Task: estimate the r2SCAN result for niobium digermanide (space group Fddd, orthorhombic).
Answer: ΔH_f -0.3 eV atom⁻¹
Experiment gives NbGe2 (P6222) a formation enthalpy of -20.8 kcal/mol (298 K).